Crystal	Space group	System	Method	Remark	Result
organosilicate glass (SiCOH) in porous form (methyl:Si = 2:3, cell formula Si27C18O45H54)	-	one H2O molecule, at one supercell's bottleneck, with a closest H–H contact of 2.36 Å and its centre 1.65 Å from the nearest atom of the empty host	rev-vdW-DF2 on r²SCAN+rVV10 geometries	the same calculation in r2SCAN+rVV10 missed its lab check on average over such films; the glass is a bond-switching model; a lower path may be missing	percolation barrier for permeation through the glass, measured from the free gas -0.19 eV; migration barrier from the lowest-energy site to the highest saddle point on the most favorable path through the glass 0.20 eV
second intermediate in the aqueous cleavage of the Si-Si bond of SiH3-SiH3 (a cluster model of silicon) by water (helped by ethylenediamine)	-	3 further explicit waters, etchant at 1 mol/L, associative path; at this point: with the bond broken and a new group on the center	ωB97M-V/SMD//B3LYP-D4	-	intrinsic atomic orbital (IAO) charge on the Si center 1.03 e; q_IAO(leaving Si) -0.29 e; Si-O Wiberg bond order (new bond) 0.77
β-Ga2O3	C2/m	interstitial O, charge +1, spin 1/2, about C1 symmetry, nucleus: Ga with 4 O at 1.83 to 1.88 Å, 2.84 Å from the atom with the most spin	PBEsol on HSE06 geometries	the isotropic part lacks core polarization	isotropic hf interaction constant a of ⁶⁹Ga -7.26 MHz; ⁶⁹Ga anisotropic hyperfine parameter b (A∥ = a + 2b) 0.31 MHz
O-site N in amorphous In-Zn mixed oxide ([In]:[Zn] = 2:1)	-	n-type limit (EF at the CBM), ½N2 and ½O2 reservoirs, O site with pre-defect bonds to In of 2.10, 2.18, 2.26 and 2.26 Å	HISS	a learned potential made the glass; not checked against measurements, and a related check on crystals missed; one site in one model	E^f (q = +1) 5.36 eV; E^f (q = -1) 4.34 eV
polar Pca2₁ phase of HfO2 with 18.8 cat.% Sc and compensating vacancies on 4.69% of O sites	-	fully relaxed Hf26Sc6O61 supercell, one special quasi-random structure	r²SCAN+rVV10	the polar phase is strongly distorted; a more distorted form of the stress-free polar phase is lower	Q_Bader(Sc), mean 2.12 e; Q_Bader(Hf), mean 2.72 e; Q_Bader(O), mean -1.37 e
the reaction RhF6* + H* → RhF5* + HF* on Si-terminated MnP-type RhSi(011) (axes b < a < c)	-	-	harmonic transition-state theory on optB88-vdW//rev-vdW-DF2	the same calculation in rev-vdW-DF2 missed its lab check on barriers; only an estimate, as no saddle converged; further bonds break past the saddle	log10(kf/s⁻¹) at 200 °C, per site at unit coverages 0.2; log10(kf/s⁻¹) at 300 °C, per site at unit coverages 2.5; log10(kf/s⁻¹) at 400 °C, per site at unit coverages 4.2; log10 of the reverse rate coefficient in s⁻¹ per surface site at 300 °C, for unit coverages of the reacting species -7.9
SiOCH, modeled as methylated amorphous SiO2 with 2.8 Si-CH3 and 1.4 OH per nm²	-	reaction O-H* + Ru(EtCp)2 → O-Ru(EtCp)* + EtCpH (Ru(EtCp)2 = bis(ethylcyclopentadienyl)ruthenium) at a full inhibitor layer of (tert-butyl)(dimethylamino)dimethylsilane (bound by SiMe2(tBu)(NMe2) + H* → SiC6H15* + C2H7N; 0.7 per nm²), A = 1.45 nm², P = 10 Pa	transition-state theory on optB88-vdW//r²SCAN+rVV10	not checked against measurements; one patch of a glass that a learned potential made; the slab may have a lower form; with estimated vibrations	log10(r_net / s⁻¹) per site at 150 °C, competing reactions neglected -20.3; log10(r_net / s⁻¹) per site at 250 °C, competing reactions neglected -15.6; log10(r_net / s⁻¹) per site at 350 °C, competing reactions neglected -12.5
freestanding (101)-oriented tetragonal HfO2 (P42/nmc) thin film with a thickness of 5 cation layers	-	Miller indices referred to a 3.6 × 3.6 × 5.2 Å cell, 1 HCl adsorbed per 45 Å² surface cell on each side	PBEsol on r²SCAN+rVV10 geometries	not checked against measurements; sensitive to the arrangement of H	absolute difference in E_vac between the top and bottom surfaces 0.00 eV
NH3 adsorbed on a free monolayer of WS2	-	coverage 0.72 per nm², intact	RPBE-D3//r²SCAN+rVV10	not checked against measurements	energy of adsorption, negative when adsorption is favorable -0.15 eV
polycrystalline MnP-type NiSi interconnect line with no liner	-	aspect ratio 2, 295 K, diffuse walls, grain length = line width	r²SCAN + a Boltzmann-Landauer line model	not checked against measurements; some of the line model's inputs missed their lab checks; the grain boundaries' resistance may not be converged; the grain boundaries' resistance may depend on the cell	total ρ, 8 nm wide trench 47.6 uOhm cm; total ρ, 10 nm wide trench 39.8 uOhm cm; total ρ, 15 nm wide trench 29.5 uOhm cm; total ρ, 20 nm wide trench 24.3 uOhm cm; total ρ, 50 nm wide trench 15.1 uOhm cm
bare rutile TiO2(110)	-	ordered monolayer of the thiol C12H26S (R-SH → RS* + H*, R = dodecyl, H* on a surface anion), 3.49 molecules per nm², 2 per cell	BEEF-vdW on rev-vdW-DF2 geometries	this kind of calculation missed its lab check; sensitive to the slab's thickness; such changes were mostly too negative; protons moved, so the layer isn't quite the equation's product	ΔWF upon coating (vacuum-level offset, band bending not included) -1.14 eV
the reaction Ni(CO)2* → Ni(CO)* + CO* on Ni(111)	-	-	rev-vdW-DF2	this method missed its lab check	reaction barrier measured from the adsorbed reactant 0.24 eV
InGaZnO4 (amorphous)	-	In atom (with a share of the trapped electrons; neighbours O at 2.10, 2.13 and 2.14 Å; nearest metal In at 2.79 Å; 2.74 Å from the defect) at interstitial H (charge -1; as a hydroxyl; nearest metals Zn at 2.4 Å, Ga at 2.5 Å, Ga at 2.5 Å, In at 2.7 Å and Zn at 3.2 Å)	DFT-r2SCAN	such values missed their lab check, which had only other elements; a learned potential made the glass; metals trap two of the electrons, and in HSE06 such forms are almost never as stable as charge +1; includes a lasting rearrangement of the glass; the sign means little, as η is near 1	¹¹⁵In NQCC (C_Q) -215 MHz; electric-field-gradient (EFG) asymmetry η 0.90
gas-phase ion-pair formation e⁻ + SnCl2(NHMe2) → SnCl(NHMe2)⁺ + Cl⁻ + e⁻	-	-	r²SCAN-D4//ωB97X-D3(BJ)	not checked against measurements	thermochemical threshold at 0 K 6.67 eV
the reaction RhCl(CO)2* + Zn* → Rh(CO)2* + ZnCl* on Rh(111)	-	-	r²SCAN+rVV10//rev-vdW-DF2	the same calculation in rev-vdW-DF2 missed its lab check; close to its periodic image, so may depend on the cell's size; a lower path, on which other bonds change too, may exist; the slab's lower magnetic state isn't used	activation energy Ea (reference: reactants adsorbed separately) 0.55 eV
wurtzite AlN with Mg on 16.7% of the cation sites and Si on 16.7% of the cation sites	-	(0001) film at +1% biaxial strain, one quasi-random Al32Mg8Si8N48 cell	DFT-PBEsol	the same calculation in r2SCAN+rVV10 missed its lab check	electronic dielectric constant in the basal plane 4.64; out-of-plane optical dielectric constant (parallel to c) 4.84